Calculated properties

Calculations on ScGe2Cl6F (space group No. 187) with rev-vdW-DF2 yield a volume per atom of 25.6 Å³/atom.
Calculations on ScMoB4 (space group No. 71) with r2SCAN meta-GGA yield a formation energy of -0.74 eV per atom.